{"compound": "TiSn₂S₆", "space_group": "P3̄m1", "method": "DFT (LDA)", "conduction-band effective mass [m0]": 0.86}
{"compound": "LiBSiS₄", "space_group": "I4̄", "method": "DFT (LDA)", "conduction-band effective mass [m0]": 0.49}
{"compound": "LiPb₂ReO₆", "space_group": "Fm3̄m", "method": "rSCAN", "conduction-band effective mass [m0]": 0.73}
{"compound": "ZrSi5N8", "space_group": "I-4", "method": "GFN1-xTB (tight binding)", "conduction-band effective mass [m0]": 4.13}
{"compound": "SrCaSn₂O₆", "space_group": "Fm3̄m", "method": "AM05", "conduction-band effective mass [m0]": 0.18}
{"compound": "AlBN₂", "space_group": "Pmm2", "system": "at 3 GPa", "method": "r2SCAN+rVV10", "conduction-band effective mass [m0]": 0.48}
{"compound": "WMoS₄", "system": "freestanding sheet, uniaxial strain of +0.75% in the sheet plane, transverse to the shortest primitive vector", "method": "DFT-PBEsol", "conduction-band effective mass [m0]": 0.40}
{"compound": "Ta₃NbO₁₀", "space_group": "Pm", "method": "DFT-PBE", "remark": "doubtful: the differences between the cells may be largely numerical noise or rounding", "conduction-band effective mass [m0]": 0.66}
{"compound": "HfZr₂SiO₈", "space_group": "I4̄2m", "system": "keeping the HfZr₂TiO₈ lattice", "method": "DFT-PBEsol", "conduction-band effective mass [m0]": 1.45}
{"compound": "SnGe₃Se₄", "space_group": "Pm", "system": "under biaxial strain of +1.5% in the (001) plane", "method": "GLLB-SC", "conduction-band effective mass [m0]": 0.40}
{"compound": "tetragonal ZrOS", "space_group": "P4/nmm", "method": "DFT (LDA)", "conduction-band effective mass [m0]": 0.42}
{"compound": "In₅Cl₉", "space_group": "R3̄c", "method": "revTPSS", "conduction-band effective mass [m0]": 0.55}
{"compound": "Hf2ZrTiO8", "space_group": "P-42m", "system": "+1.5% uniaxial strain along [100]", "method": "DFT (LDA)", "remark": "doubtful", "conduction-band effective mass [m0]": 2.09}
{"compound": "Ga₂PAs", "space_group": "Pmn2₁", "method": "DFT (r2SCAN)", "remark": "doubtful", "conduction-band effective mass [m0]": 0.09}
{"compound": "Sr₃HfZr₂O₉", "space_group": "P4/mmm", "system": "+2% axial strain in the [001] direction", "method": "DFT (r2SCAN)", "conduction-band effective mass [m0]": 0.52}
{"compound": "GaP", "space_group": "R-3m", "system": "-0.8% biaxial strain in the (10-10) plane", "method": "mBJ", "remark": "doubtful", "conduction-band effective mass [m0]": 0.34, "observed": "unstrained GaP (F-43m): electron mass = 0.35 m_e (298 K)"}
{"compound": "Mg₂ZnO₃", "space_group": "P3̄m1", "system": "under biaxial strain of +1% in the (112̄0) plane", "method": "optB88-vdW", "conduction-band effective mass [m0]": 0.30}
{"compound": "monoclinic ZrO₂", "method": "DFT-PBE", "conduction-band effective mass [m0]": 1.41}
{"compound": "GeSi₄C₅", "space_group": "P3m1", "method": "DFT-PBEsol", "conduction-band effective mass [m0]": 0.37}
{"compound": "K₅AgS₃", "space_group": "P6̄2m", "method": "DFT (LDA)", "conduction-band effective mass [m0]": 0.28}
{"compound": "GeSiO₄", "space_group": "C2/m", "system": "at 3 GPa", "method": "DFT-PBEsol", "conduction-band effective mass [m0]": 0.37}
{"compound": "Mg₄TeSe₃", "space_group": "R3m", "system": "under biaxial strain of -2% in the (0001) plane", "method": "DFT (r2SCAN)", "conduction-band effective mass [m0]": 0.21}
{"compound": "GaN", "system": "+2% equibiaxial strain in (0001), other strain components zero", "method": "DFT-PBE", "conduction-band effective mass [m0]": 0.14, "observed": "unstrained GaN (wurtzite, P63mc): electron mass = 0.2 m_e (at band edge)"}
{"compound": "4H-SiC", "method": "DFT-PBE", "conduction-band effective mass [m0]": 0.36, "observed": "electron mass = 0.36 m_e (4H, conductivity)"}
{"compound": "In₃AlN₄", "space_group": "Cm", "system": "under biaxial strain of +0.75% in the (001) plane", "method": "TPSS", "remark": "doubtful: the gap is so narrow that the bands may be inverted", "conduction-band effective mass [m0]": 0.05}
{"compound": "PbZn₄Te₅", "space_group": "R3m", "method": "DFT-PBEsol", "remark": "doubtful", "conduction-band effective mass [m0]": 0.59}
{"compound": "GeTiO₃", "space_group": "P4mm", "method": "AM05", "remark": "doubtful", "conduction-band effective mass [m0]": 1.22}
{"compound": "Si₃Ge₃N₈", "space_group": "R3", "system": "+4.5% axial strain in the [0001] direction", "method": "DFT (r2SCAN)", "conduction-band effective mass [m0]": 0.32}
{"compound": "InGa₃O₆", "space_group": "Cm", "method": "GLLB-SC", "conduction-band effective mass [m0]": 0.27}
{"compound": "MgPbS₂", "space_group": "R3m", "method": "DFT-PBE", "conduction-band effective mass [m0]": 0.57}
{"compound": "K₂TaSbO₆", "space_group": "Fm3̄m", "method": "DFT-PBEsol", "conduction-band effective mass [m0]": 0.36}
{"compound": "Zn₂SnGeN₄", "space_group": "Pc", "system": "-0.75% axial strain in the [001] direction", "method": "DFT-PBE", "remark": "doubtful: the differences between the cells may be largely numerical noise or rounding", "conduction-band effective mass [m0]": 0.10}